DFT results

Compound, Symmetry, System, Method, Work function [eV]
(113) Al8Sc3Ge surface, Pmmm, -, DFT-r2SCAN, 4.28
(01-11) GaMg6Si2 surface, P-3m1, -, DFT-r2SCAN, 3.46
(20-1) ScV2MoC3H surface, C2/m, -, DFT-r2SCAN, 1.99
(110) Al3Ag surface, Pm-3m, -, DFT-r2SCAN, 4.18
(010) Os2GeP2S surface, Pm, -, DFT-r2SCAN, 4.76
(10-10) AgLi2 surface, P6/mmm, -, DFT-PBEsol, 2.99
Ru2Al4Si, Pnma, (010) surface, DFT-r2SCAN, 3.40
Pt3B2, R-3c, (01-12) surface, DFT-r2SCAN, 5.28
(110) ZnGd3O surface, Pm-3m, -, DFT-r2SCAN, 2.75
(105) Mo2TaSi6 surface, I4/mmm, -, DFT-r2SCAN, 4.79
(01-12) InCd surface, R-3m, -, r²SCAN+rVV10, 4.00
(0001) Al2Zn2Y3Si4 surface, P6_3/mmc, -, DFT-r2SCAN, 4.23
YNiAs, P63/mmc, "(0001) surface, no spin", DFT-PBEsol, 2.34
(101) InSc3O2 surface, Pmmn, -, DFT-r2SCAN, 3.51
(211) Ta5SiSb2 surface, I4/mcm, -, r²SCAN+rVV10, 4.02
(001) V2U2C3 surface, C2/m, -, DFT-r2SCAN, 2.84
(20-1) Rh8Ni3 surface, C2/m, -, DFT-r2SCAN, 4.47
Tc, P63/mmc, (10-12) surface, DFT-r2SCAN, 4.65
(210) V2H surface, P4_2/mnm, -, DFT-r2SCAN, 3.80
(010) Zr9S surface, Fddd, -, DFT-r2SCAN, 3.42
(131) Sc3O4 surface, Cmmm, -, DFT-r2SCAN, 3.29
(001) D022 Pd3Ta surface, -, -, DFT-r2SCAN, 4.25
(001) Nb3ZrO surface, P4/nmm, -, DFT-r2SCAN, 1.98
(211) HfPt6O8 surface, Fm-3m, -, DFT-r2SCAN, 5.92